Within RPBE//r2SCAN+rVV10, the reaction O(surface) + 2 HF(g) → 2 F(surface) + H2O(g) on tetragonal SrTiO₃(001) (SrO termination), clean at the outset, after O→F exchange of 5.0 O per nm² with 2 F per O removed (periodic surface cell, 1.21 nm² in area) (remark: not checked against measurements; a rebuilt layer, which a real surface needn't reach) is found to have an average reaction energy from zero to this coverage of -2.52 eV and a mean reaction energy between 2.5 nm⁻² and this coverage of -2.59 eV.
The reaction O(surface) + 2 HF(g) → 2 F(surface) + H2O(g) on rearranged form of fluorinated α-Al2O3(1-102), with terminal F and bridging F, after replacing 4.9 O per nm² by 2 F each (periodic surface cell, 1.22 nm² in area) was studied in RPA@PBEsol//r2SCAN+rVV10 (remark: not checked against measurements; a rebuilt layer, which a real surface needn't reach), where its average reaction energy from zero to this coverage equals -1.53 eV.